Simulation summary

O at an interstitial site near the interface between (1-100)-oriented 4H-SiC and its SiO2 overlayer, 5.5 Å into 4H-SiC from interface 2, configuration with 1 C + 1 Si neighbours in the 0 state and 4 Si neighbours in the -2 state by DFT-HSE06 (remark: one site in one model; its depth differs with its charge; this method missed its lab check) → effective correlation energy U_eff at charge state -1 -1.86 eV